Compound; Symmetry; Case; Theory; Remark; Result
ZrMo6S8; P1; -; an independent-particle absorption spectrum (r²SCAN, shifted to HSE06's gap); -; "long-wavelength birefringence in the independent-particle approximation 0.258; spread in the absorption edge across light polarizations 0.02 eV; n(0) (IPA) 4.09; ε_∞ (IPA) 16.76; photovoltaic efficiency limit for an absorber thickness of 100 nm 26.1 %; calculated optical absorption edge minus bandgap 0.16 eV"
BaIr2P2; P3_221; -; r²SCAN; -; total magnetic moment per atom 0.0 Bohr magnetons per atom
Ba4Ca2NdAgHf8O24; Pm; -; HSE06; 4f levels left out; calculated electronic band gap 5.3 eV
S (sulfur); R-3; (41-50) slab; r²SCAN+rVV10; -; surface formation energy 0.2 J m⁻²
KNa8V3O3S9; Cc; temperature: 300; Boltzmann equation in r²SCAN; -; average relative linewidth ⟨Γ/ω⟩ at 300 K from the r2SCAN phonon Boltzmann equation 8.10 %
BeF2 (beryllium fluoride); P4_2/nmc; -; HSE06; -; calculated min. direct gap 11.26 eV
ThWBeB3; Pbam; -; HSE06; -; ΔE_f -0.5 eV/atom
GaSiSbTe; P-6m2; -; HSE06; -; calculated min. direct gap 1.48 eV